- Pt$_3$RhMo$_4$ (space group Amm2, #38): HSE03+SOC computed band gap 0.00 eV
- MgSi (space group Pnma, #62): r2SCAN+SOC computed band gap 0.00 eV
- wurtzite ZnSe, uniaxially strained by -0.5% along [11$\bar{2}$0]: HSE06 computed band gap 2.45 eV [experimental value: unstrained ZnSe (wurtzite, P63mc): band gap 2.8 eV (0 K, direct)]
- Sn2GeSi (space group R3m): LDA computed band gap 0.00 eV
- h-BN, uniaxially strained by -0.5% along [11$\bar{2}$0]: LDA computed band gap 3.99 eV [experimental value: unstrained BN (hexagonal, P63/mmc): band gap 6.4 eV (approximate)]
- ordered AlClI$_{0.5}$Br$_{1.5}$ (space group P1, #1): r2SCAN+D3(BJ) computed band gap 3.76 eV
- ordered Sc$_{0.25}$Ga$_{0.25}$Al$_{0.5}$N (space group Pm, #6), -1% (100) biaxial strain: MGGAC computed band gap 3.90 eV
- AlGa$_2$B$_2$As$_5$ (space group R3m, #160): r2SCAN+rVV10+SOC computed band gap 0.31 eV
- Ba$_3$Br$_2$Cl$_4$ (space group Amm2, #38): PBEsol computed band gap 4.25 eV
- berndtite (SnS$_2$) (space group P$\bar{3}$m1, #164), -4.5% (0001) biaxial strain: HSE06+D3(BJ) computed band gap 2.18 eV [experimental value: unstrained SnS2 (hexagonal, P-3m1): band gap 2.3 eV]
- ordered AgSn$_{0.5}$Ge$_{0.5}$Br$_3$ (space group R3, #146), uniaxially strained by -4.5% along [0001]: DD-r2SCANH computed band gap 4.38 eV
- InCs$_2$Br$_5$ (space group P4/mmm, #123): DD-r2SCANH+SOC computed band gap 4.75 eV